{"formula": "monoclinic zirconium oxide", "sg": "No. 14", "case": "sulfur-for-oxygen substitution (S(O)), charge +2, on the O site with 3 Zr at 2.05 to 2.16 Å, atom: Zr with 6 O at 2.04 to 2.28 Å and 1 S at 2.52 Å, 2.3 Å from the defect", "xc": "PBEsol ΔSCF on r²SCAN geometries", "remark": "such values missed their lab check, which had only other elements", "Zr 3d core-level shift (CLS) referenced to the ideal bulk crystal [eV]": 0.21}